Simulation summary

ZrCd$_2$Na$_2$O$_5$ (P$\bar{1}$) was studied in the Wannier-Mott model (on r²SCAN's masses and permittivity) (remark: by the Wannier-Mott model), where its calculated binding energy of the exciton associated with the optical gap equals 0.29 eV.